Simulation summary

Ir2K3O6 (space group R-3, rhombohedral), neutral Ir vacancy defect (VIr) (site 2 of 3), 44 atoms per supercell, pure elements as reference
functional: PBEsol
remark: doubtful: the cells may be in different spin or electronic states, so their differences needn't come from the stated change
formation energy: 2.71 eV

IrCa2B (space group R3m, rhombohedral), neutral Ca vacancy defect (VCa) (site 2 of 2), 28 atoms per supercell, pure elements as reference
functional: HSE06
remark: doubtful: it includes the strain energy of another functional's geometry
formation energy: 1.62 eV

Pt3SnS4Se4 (space group Cm, monoclinic), neutral S-on-Pt antisite (SPt) (next to 3 S and 3 Se), 36 atoms per supercell, pure elements as reference
functional: PET-MAD-S 1.6+D3(BJ) (machine-learned potential)
formation energy: 2.63 eV

PdSrF6 (space group R-3, rhombohedral), neutral Sr vacancy defect (VSr), 32 atoms per supercell, pure elements as reference
functional: r2SCAN+D3(BJ)-ATM
remark: doubtful: it includes the strain energy of another functional's geometry
formation energy: 13.90 eV

lead monoselenide (space group P-3m1, trigonal), neutral Pb vacancy defect (VPb), supercell of 36 atoms, under lead-rich conditions
functional: PBEsol
remark: doubtful
formation energy: 1.41 eV

TiPdGe (space group F-43m), neutral Ge-on-Ti antisite, 24-atom cell, from the pure elements
functional: LDA
formation energy: 2.11 eV

Pt5S4Se6 (space group P3m1, trigonal), neutral Se-on-Pt antisite (SePt) (site 2 of 5), 60 atoms per supercell, pure elements as reference
functional: r2SCAN+rVV10
formation energy: 2.10 eV

Ga9ZnMg2 (space group P4/mmm, tetragonal), neutral interstitial H (H_i), 24 atoms per supercell, pure elements as reference
functional: r²SCAN
formation energy: 0.65 eV

SnGeIn4Se8 (space group R3m, rhombohedral), neutral Se vacancy defect (VSe) (next to 1 Ge, 2 In and 1 Sn), 28 atoms per supercell, pure elements as reference
functional: LDA
remark: doubtful: it includes the strain energy of another functional's geometry
formation energy: 1.15 eV

Pd2AsSe (space group P21/c, monoclinic), neutral native Se interstitial (Se_i), 32 atoms per supercell, pure elements as reference
functional: r²SCAN
formation energy: 2.17 eV

In2CuAsTe2 (space group I-4m2, tetragonal), neutral Cu-on-In antisite (CuIn), 30 atoms per supercell, pure elements as reference
functional: PBEsol
formation energy: 1.06 eV

FeMn3Si4 (space group R3, rhombohedral), neutral Si vacancy defect (VSi) (next to 1 Fe, 6 Mn and 6 Si), 32 atoms per supercell, pure elements as reference
functional: PBEsol
formation energy: 3.38 eV

SnCdPb2Se4 (space group R-3m, rhombohedral), neutral Pb vacancy defect (VPb), 32 atoms per supercell, pure elements as reference
functional: r²SCAN
formation energy: 1.48 eV

InGaAs2 (space group Pmm2), neutral In-on-As antisite (next to 4 Ga), 24-atom cell, from the pure elements
functional: PBEsol
formation energy: 2.02 eV

Bi2MnGeS6 (space group R3, rhombohedral), neutral Mn-on-Bi antisite (MnBi) (site 2 of 2), 30 atoms per supercell, pure elements as reference
functional: r2SCAN+rVV10
remark: not the ground state; doubtful: it includes the strain energy of another functional's geometry
formation energy: -0.80 eV

HfSn2SiO8 (space group Immm), neutral O vacancy (next to 1 Si), 24-atom cell, from the pure elements
functional: HSE06
formation energy: 3.99 eV